Calculated properties

aqueous conversion of [Mn(CH2N5)(OH)(H2O)4] (octahedral, sextet, ligand bound by 1 ring N) to [Mn(CH2N5)(OH)(H2O)3] (trigonal bipyramidal, sextet, ligand bound by 1 ring N), balanced by liquid water; ligand, in any protonation state: 5-aminotetrazolate; ωB97M-V/SMD//B3LYP-D4 with 12 explicit outer waters and a learned potential's vibrations (remark: not checked against measurements; unsure by about 10 kJ/mol); standard Gibbs energy difference (products − reactants) at 25 °C 14.0 kJ/mol
aqueous conversion of [NiCl(H2O)5]²⁺ (octahedral, doublet) to [NiCl(H2O)5]²⁺ (octahedral, quartet); r2SCAN-D4/SMD//B3LYP-D4 with no outer waters (remark: not checked against measurements; spin-contaminated); standard Gibbs energy difference (products − reactants) at 25 °C 28.0 kJ/mol
aqueous conversion of [In(C5H8NO2)(H2O)4]²⁺ (octahedral, singlet, ligand bound by 1 amine N and 1 carboxyl O) to [In(C5H9NO2)(OH)(H2O)4]²⁺ (octahedral, singlet, ligand bound by 1 carboxyl O, protonated at amine N), balanced by liquid water; ligand, in any protonation state: L-prolinate; ωB97M-V/SMD//B3LYP-D4 with no outer waters (remark: not checked against measurements); standard Gibbs energy difference (products − reactants) at 25 °C 2.9 kJ/mol